{"compound": "reaction Mo(C6H6)2* + O* → Mo(cyclo[CCHCHCHCHCH])(C6H6)* + OH* on Mo(110) precovered with 4.6 O per nm²", "system": "1.75 nm² cell", "method": "harmonic transition-state theory on rev-vdW-DF2", "remark": "this method missed its lab check on clean surfaces' barriers; may be too fast, as any rise to the separated fragments isn't counted", "log10 of the forward rate constant in s⁻¹ (200 °C, per site at unit coverages)": -2.2, "log10 of the forward rate constant in s⁻¹ (300 °C, per site at unit coverages)": 0.5, "log10 of the forward rate constant in s⁻¹ (400 °C, per site at unit coverages)": 2.3}
{"compound": "surface reaction Ru(C2H5)(ads) + O(ads) → Ru(CH3CH)(ads) + OH(ads) on Ru(0001)", "method": "harmonic transition-state theory on rev-vdW-DF2", "remark": "this method missed its lab check on barriers", "log10 of the forward rate constant in s⁻¹ (200 °C, per site at unit coverages)": -0.6, "log10 of the forward rate constant in s⁻¹ (300 °C, per site at unit coverages)": 1.7, "log10 of the forward rate constant in s⁻¹ (400 °C, per site at unit coverages)": 3.3, "log10 of the backward rate constant in s⁻¹ (300 °C, per site at unit coverages)": 6.5}